Simulation summary

CdNbVO6 (Amm2) by DD-RSH-CAM => theoretical electronic band gap 6.24 eV
orthorhombic Ga3NPAs (Imm2, No. 44) by HSEsol => theoretical electronic band gap 0.50 eV
(110) triclinic Ag2PdSnF8 surface (P-1, No. 2), thickness t = 3.7 Å by HSE06 hybrid DFT => theoretical electronic band gap 3.28 eV
tetragonal Tb2BiO2 (I4/mmm, No. 139) by MS-B86bl => theoretical electronic band gap 0.00 eV
(100) monoclinic Pt3Cu4 surface (C2/m, No. 12), thickness t = 10.4 Å by HSE12s => theoretical electronic band gap 0.00 eV
(001) monoclinic BiGaO3 surface (P2_1/c, No. 14), thickness t = 7.5 Å by HSE06 hybrid DFT => theoretical electronic band gap 4.39 eV
orthorhombic Sr3MgPd3 (Cmcm, No. 63) by vdW-DF2 => theoretical electronic band gap 0.00 eV
(10-10) trigonal Ti10Sn7 surface (P-31m, No. 162), thickness t = 14.1 Å by HSE06 hybrid DFT => theoretical electronic band gap 0.00 eV
RuZn3, (100) film, about 7 Å thick by HSE06 hybrid DFT => theoretical electronic band gap 0.00 eV
orthorhombic MgAlGaGeN4 (Ima2, No. 46) by LC-ωPBE => theoretical electronic band gap 7.48 eV
orthorhombic Ca2PtO4 (Pbam, No. 55) by HISS+SOC => theoretical electronic band gap 3.85 eV
Cu3Si, (0001) surface slab, ~8 Å thick, outermost Cu replaced by Au by DFT-LDA => theoretical electronic band gap 0.00 eV